We ran HSE06 on a neutral Al antisite on the As site (site 4 of 7) in ordered AlAs0.875Sb0.125 (space group Cm, monoclinic) (32-atom supercell) (remark: doubtful: the moment doesn't fit the electron count, so bands are partly filled on this k-mesh) and found that its calculated maximum gap around the Fermi energy is 0.696 eV, its calculated HOMO-LUMO gap is 0.000 eV, its net magnetic moment of the simulation cell (spin only) is 1 μ_B and its highest spin moment of any atom is 0.087 μ_B.
When ordered In0.6Ga0.4As0.2Sb0.8 (space group C2, monoclinic) is calculated with HSE06, the calculated maximum gap around the Fermi energy is 0.246 eV and the calculated HOMO-LUMO gap is 0.246 eV.
We ran HSE06@PBE on a neutral P antisite on the As site (site 1 of 3) in ordered AlP0.25As0.75 (space group R3m, rhombohedral) (32-atom supercell) and found that its calculated maximum gap around the Fermi energy is 2.041 eV and its calculated HOMO-LUMO gap is 2.041 eV.
When an Au-for-Cu substitution in copper niobate (space group P-1, triclinic) (substitution level 1/4) is calculated with HSE06 (remark: not the ground state; doubtful), the calculated maximum gap around the Fermi energy is 2.001 eV. Experiment gives CuNb2O6 (phase not stated) a band gap of 1.9 eV (powder, p-type, solution combustion synthesis, calcined at 600 C).